DFT results

formula & symmetry & functional & spin Hall conductivity (HSE06) [ħ/e S/cm] & σ$_{SH}$ (HSE06, spin ∥ spin current) [ħ/e S/cm] \\
\hline
Hf$_2$Ta$_2$C$_2$AsP & P6$_3$mc & HSE06, intrinsic part, bands filled at 300 K & -629 & 241 \\
ZrPt3 & R-3m & HSE06, intrinsic part, bands filled at 300 K & 58 & 10 \\
Li$_3$Rh & P6$_3$/mmc & HSE06, intrinsic part, bands filled at 300 K & 327 & 24 \\
Ta$_6$O & C2/c & HSE06, intrinsic part, bands filled at 300 K & -915 & 322 \\